Calculated properties

Formula, Symmetry, System, Functional, Remark, ²⁹Si Fermi contact term [MHz], Silicon-29 dipolar hyperfine coupling constant (A∥ − A_iso)/2 [MHz]
silicon-I, -, "ruthenium interstitial, charge -1, spin 1/2, about D2d symmetry, nucleus: Si with 4 Si at 2.35 to 2.38 Å and 1 Ru at 2.68 Å, 2.68 Å from the atom with the most spin, mean of 2 alike", DD-PBE0 on HSE06 geometries, the isotropic part lacks core polarization, -1.82, -0.29
4H-silicon carbide, P6₃mc, "chlorine on the carbon site adjacent to the hydrogen interstitial, 4H polytype, charge -1, spin 1/2, on the hexagonal site of C, about C1 symmetry, nucleus: Si with 3 C at 1.83 to 1.84 Å, 1 Cl at 2.47 Å and 2 Si at 2.64 Å, with the most spin", PBEsol on HSE06 geometries, the isotropic part lacks core polarization, -73.5, -34.0